adsorbate-free Cu (111) facet, surface Cu atom (bonded to 9 Cu, and to Al and Cl of the adsorbate; 0.1 Å above the adsorbate-free surface's top heavy atom) beside reacted Al2Cl6 (split into Al2Cl5 (on Cu) and Cl (on Cu)), coverage 1.14 per nm² | RPBE ΔSCF on r²SCAN+rVV10 geometries (remark: its lab check passed, but had no case like this; other products may be lower) | Cu 2p3/2 core-level binding energy relative to EF (calibrated against one experimental peak): 932.72 eV | Cu 2p3/2 relative binding energy (substrate line set to zero): -0.09 eV